According to r2SCAN, an O atom (bonded to 2 In, 1 Ga and 1 Zn; 3.40 Å from the defect) at interstitial H (charge -1; as H on metal; nearest metals Ga at 1.7 Å, Zn at 1.7 Å, Ga at 2.4 Å, In at 2.9 Å and In at 2.9 Å) in amorphous In-Ga-Zn oxide (In:Ga:Zn = 3:2:1) (remark: not checked against measurements; a learned potential made the glass; usually not the lowest form at this charge; without the cell's charged background, about 0.2 eV higher per unit of positive charge; with the core hole its sign may differ) has an initial-state O 1s core-level shift (CLS) from the mean O binding energy in the defect-free film of -0.40 eV and a ΔE_B(O 1s, initial state) with respect to the same site in the defect-free cell of -0.09 eV. According to r2SCAN, a Ga atom (neighbours O at 1.80, 1.80 and 1.85 Å; nearest metal Ga at 3.18 Å; 1.88 Å from the defect) at an O vacancy with one H 3.7 Å away (charge 0; as H on metal; the missing O was bonded to 3 Ga; the metals nearest to the vacant site are Ga at 1.8 Å, Ga at 1.9 Å, In at 2.7 Å, Ga at 2.9 Å and Ga at 3.8 Å) in amorphous In-Ga oxide (In:Ga = 1:2) (remark: a learned potential made the glass; this form is never the stable one in HSE06) has a local s spin magnetization inside the PAW sphere of 0.015 electrons, an on-site p spin magnetisation within the PAW radius of 0.021 electrons and a n_d↑ − n_d↓ in the atom's PAW sphere of 0.009 electrons. At the DD-PBE0 on HSE06 geometries level, Si_Ge–H_i in diamond-cubic Ge (at the measured lattice, charge 0, spin 1/2, about C3v symmetry, nucleus: H with 1 Si at 1.59 Å and 1 Ge at 1.74 Å, part of the defect, 1.74 Å from the atom with the most spin) (remark: this charge is never the stable one; probably depends on the cell's size) shows an isotropic ¹H HFCC a_iso of -19.4 MHz, a T(¹H) (A∥ = A_iso + 2T) of 7.02 MHz and an integrated spin magnetization in the atom's Voronoi volume of 0.049 electrons. At the r2SCAN on HSE06 geometries level, a Ru_Al center in alpha-Al2O3 [R-3c, No. 167] (charge +2, spin 3/2, about C3 symmetry, nucleus: O with 1 Ru at 1.89 Å and 3 Al at 1.91 to 2.06 Å, 1.89 Å from the atom with the most spin, mean of 3 alike) (remark: in a test radical the isotropic part was over 25% off the all-electron value) shows a ¹⁷O hyperfine coupling (A_xx + A_yy + A_zz)/3 of -9.12 MHz and an axial component of the ¹⁷O hyperfine tensor, (A∥ − A_iso)/2 of 5.57 MHz. At the transition-state theory with Eckart tunneling on PBE0-D3(BJ)//ωB97X-D3(BJ) level, the gas-phase ligand exchange Ir(hfac)(CO)2 + SiH2Cl2 → IrCl(CO)2 + SiH2ClOC(CF3)(CHC(CF3)(O)) (hfac: hexafluoroacetylacetonate) (remark: not checked against measurements) shows a log₁₀ of the second-order rate constant (cm³ molecule⁻¹ s⁻¹) in the infinite-pressure limit at 100 °C of -29.3, a log₁₀ of the second-order rate constant (cm³ molecule⁻¹ s⁻¹) in the infinite-pressure limit at 200 °C of -26.4, a log₁₀ of the second-order rate constant (cm³ molecule⁻¹ s⁻¹) in the infinite-pressure limit at 300 °C of -24.5 and a log₁₀ of the second-order rate constant (cm³ molecule⁻¹ s⁻¹) in the infinite-pressure limit at 400 °C of -23.2. According to RPBE, In adatom at a close-packed Pt(100) step (remark: the same calculation in r2SCAN+rVV10 missed its lab check on metal adatoms) has an E_ad at the lower side of the step edge (isolated-atom reference, negative = stable) of -3.785 eV. According to r2SCAN, an In atom (neighbours O at 2.10, 2.11, 2.11, 2.15 and 2.21 Å; nearest metal Ga at 3.04 Å; 4.73 Å from the defect) at an O vacancy holding one H (charge 0; as H on metal; the missing O was bonded to 1 In and 2 Ga; nearest metals Ga at 1.7 Å, In at 2.2 Å, Ga at 2.8 Å, Ga at 2.8 Å and Ga at 3.3 Å) in amorphous In-Ga-Zn-O (In:Ga:Zn = 1:3:2) (remark: a learned potential made the glass; this form is never the stable one in HSE06) has a local s spin magnetization inside the PAW sphere of 0.002 electrons, an on-site p spin magnetisation within the PAW radius of 0.000 electrons and a n_d↑ − n_d↓ in the atom's PAW sphere of 0.000 electrons. At the r2SCAN-D4/SMD//B3LYP-D4 level, the aqueous oxidation of the Si-H bond in SiF3-H by H2O2 with NH3 (3 extra explicit H2O, preassociated etchant at 1 mol/L, multistep oxidation) (remark: this method missed its lab check; the change with temperature is unreliable) shows a per-bond log10 TST rate (rate in s⁻¹) for 1 M preassociated etchant at T = 80 °C of 7.0. According to r2SCAN+rVV10, the reaction O-H* + GaEt3 → O-GaEt2* + C2H6 (first ligand exchange) on a-InGaZnO4 at a surface coverage of 6.9 OH/nm² (simulation box cross-sectional area: 1.16 nm2) (remark: this method missed its lab check on barriers; one patch of a glass that a learned potential made) has a forward barrier from the adsorbed state of 0.61 eV, an E(TS) − E(separated reactants) of -0.98 eV, an activation barrier for the reverse reaction, starting from the adsorbed products of 1.69 eV and an overall barrier E_b (biggest climb from any state to a downstream state, up to and including desorption) of 0.61 eV. At the r2SCAN+rVV10 level, a Pca2_1 ZrO2 (001) slab in vacuum (6 cation layers) (polar axis [001], adsorbates: Cl⁻ (positive face) and H⁺ (negative face), 1 each per 27 Å²) (remark: not checked against measurements; rough, as the bare film leaves this phase) shows a reaction energy relative to the bare film per pair of charges added to the surfaces, with uptake of HCl (negative if favorable) of -1.452 eV. According to PBEsol on r2SCAN geometries, Ca migration by the vacancy mechanism in ScAl [Pm-3m] (on Sc's site, paired with a vacancy of Sc, rich limits set by the pure elements or spontaneous vacancies, ignoring other compounds) (remark: the same calculation in r2SCAN missed its lab check; the whole cell distorts, so it may depend on the cell's size; an upper bound; diffusion in real samples may be far faster) has a Sc-rich activation energy for diffusion via equilibrium vacancies of 2.97 eV and an Al-rich activation energy for diffusion via equilibrium vacancies of 2.03 eV. According to harmonic transition-state theory on RPBE//rev-vdW-DF2, the reaction Ir(hfac)(CO)2* → Ir(CO)2* + hfac* on Ir(211) precovered with 5.5 H per nm² (1.82 nm² cell, hfac: hexafluoroacetylacetonate) (remark: may be too fast, as any rise to the separated fragments isn't counted) has a log10(k_f/s⁻¹) at 200 °C of 12.2, a log10(k_f/s⁻¹) at 300 °C of 12.4, a log10(k_f/s⁻¹) at 400 °C of 12.5 and a log₁₀ of the reaction probability per gas-surface collision at 300 °C, without blocking by the layer of -4.5. At the transition-state theory with Eckart tunneling on ωB97M-V//ωB97X-D3(BJ) level, the gas-phase protolysis Ru(CH2CHCH2)2(cod) + HCl → Ru(CH2CHCH2)(cod)Cl + CH3CHCH2 (cod: 1,5-cyclooctadiene) (remark: this method missed its lab check on rates) shows a common logarithm of the limiting high-pressure reaction probability per collision at 100 °C of -12.9, a common logarithm of the limiting high-pressure reaction probability per collision at 200 °C of -10.9, a common logarithm of the limiting high-pressure reaction probability per collision at 300 °C of -9.7 and a common logarithm of the limiting high-pressure reaction probability per collision at 400 °C of -8.8. According to HSE06, a near-interface oxygen interstitial in SiO2/4H-SiC(1-100) (4H-SiC side of interface 2, 5.5 Å deep, C_1Si_1 in the 0 state, Si_4 in the -2 state) (remark: one site in one model; its depth differs with its charge) has a total spin magnetisation in charge state -2 of 0.00 Bohr magnetons, an O–Si bond length, the shortest bond of the O atom, in charge state -2 of 1.771 angstrom and an intrinsic atomic orbital charge, O atom, q = -2 of -0.90 e. At the RPBE ΔSCF on r2SCAN+rVV10 geometries level, a surface Mo atom (bonded to H and 10 Mo, and to C of the adsorbate; level with the adsorbate-free surface's top heavy atom; one of 3 alike) beside intact adsorbed Hf(MeCp)2Me(OMe) on bare Mo(110) (coverage 0.65 per nm²) (remark: its lab check passed, but had no case like this; partly dissociated, with a bond stretched by over 18%; at best metastable, as a reacted form is lower) shows a Mo 3d5/2 core-level binding energy (CLBE, Fermi-level reference, aligned to one measured peak) of 227.66 eV and a Mo 3d5/2 binding energy shift relative to the substrate peak of -0.24 eV. At the DD-PBE0 on HSE06 geometries level, Sn_Hf–Zr_Hf in monoclinic HfO2 [P21/c, No. 14] (charge -1, spin 1/2, about C1 symmetry, nucleus: Zr with 7 O at 2.02 to 2.27 Å, part of the defect, 3.87 Å from the atom with the most spin) (remark: this charge is never the stable one; the isotropic part lacks core polarization) shows an axial hyperfine parameter b of ⁹¹Zr (defined by A∥ = a + 2b) of -0.95 MHz. According to optB88-vdW//rev-vdW-DF2, Ni(CO)2 on the Al-terminated (100) surface of NiAl (remark: the same calculation in rev-vdW-DF2 missed its lab check) has a formation energy w.r.t. Ni(s) + CH4(g) + H2O(g) + H2(g) of 1.49 eV. According to CCSD(T)//ωB97X-D3(BJ), the gas-phase dissociation Ta(NEt)Cl3 → Ta(NEt)Cl2 + Cl (remark: not checked against measurements) has a BDE at 0 K of 4.87 eV. At the PBEsol ΔSCF on r2SCAN+rVV10 geometries level, a surface Si atom (bonded to O and 2 C, and to C of the adsorbate; 1.1 Å below the adsorbate-free surface's top heavy atom) beside reacted 3-hexyne (turned into C7H13 (with CH3 from the slab, on Si)) on a-SiO2 carrying 2.1 trimethylsilyloxy groups and 2.1 OH per square nanometre (adsorbed at a surface density of 0.69 × 10¹⁴ per cm²) (remark: its lab check passed, but had no case like this; one small patch, and a learned potential made the glass; the surface is metastable, as it has a lower form; other products may be lower) shows a binding energy E_b of the silicon 2p3/2 level with respect to the vacuum level of the surface without adsorbates (calibrated to one measured line) of 105.49 eV and a Si 2p3/2 binding energy shift relative to the substrate peak of -2.64 eV. At the r2SCAN level, (0001) intrinsic stacking fault of type I2 with an F interstitial in Os [P63/mmc, No. 194] shows a Q_Bader(F), lowest-energy fault site of -0.72 e, a d_NN(F), lowest-energy fault site of 1.995 angstrom, a Bader charge of F far from the fault of -0.72 e, a shortest bond length of F in the bulk-like region away from the fault of 1.937 angstrom and a relaxation volume far from the fault of 13.0 Å3. At the RPBE on r2SCAN geometries level, Pd diffusion via vacancies in RuSi [Pm-3m, No. 221] (on the Ru sublattice, in a pair with one Ru vacancy) (remark: not checked against measurements; an upper bound; activation energies built on it missed their lab check) shows a migration energy for three-dimensional diffusion of 3.53 eV and a highest saddle-point energy for solute jumps, relative to the most stable solute–vacancy pair of 2.00 eV. According to r2SCAN, an In atom (neighbours O at 2.06, 2.08, 2.11 and 2.26 Å; nearest metal In at 2.97 Å; 1.98 Å from the defect) at an O vacancy holding one H (charge 0; as H on metal; the missing O was bonded to 2 In and 2 Zn; nearest metals Zn at 1.9 Å, In at 2.0 Å, In at 2.0 Å, Zn at 2.3 Å and Zn at 3.1 Å) in amorphous In-Ga-Zn-O (In:Ga:Zn = 5:1:6) (remark: a learned potential made the glass; it may ionize in a larger cell; this form is never the stable one in HSE06) has a local s spin magnetization inside the PAW sphere of 0.010 electrons, an on-site p spin magnetisation within the PAW radius of 0.009 electrons and a n_d↑ − n_d↓ in the atom's PAW sphere of 0.005 electrons. At the r2SCAN level, the Ga2In≡As• dangling-bond center near the Al2O3/In0.5Ga0.5As(110) interface (1.0 Å into the In0.5Ga0.5As from interface 1, the upper (110) face of In0.5Ga0.5As against Al2O3, total charge 0, reaction: among the atoms of As• + HF, a step that breaks As-H and forms As-H) (remark: one path at one site in one model; a more direct path may be much lower; not checked against measurements) shows a transition-state energy relative to the isolated neutral dangling bond and gas-phase HF of 0.43 eV. At the r2SCAN ΔSCF on r2SCAN+rVV10 geometries level, a C atom (in C6H14NSi; bonded to 3 H and C; one of 4 alike) of reacted SiH3(NiPr2) (split into C6H14NSi (on O and Ru) and 3 × H (on Ru)) on O-precovered Ru(0001) (0.25 ML, hcp sites, 2×2) (adsorbed at a surface density of 0.99 × 10¹⁴ per cm²) (remark: not checked against measurements; other products may be lower) shows an initial-state term of ΔE_B(C 1s) relative to C bonded to 3 H and C in gaseous SiH3(NiPr2) (adsorbate-free work function φ added to the surface E_B) of 0.67 eV.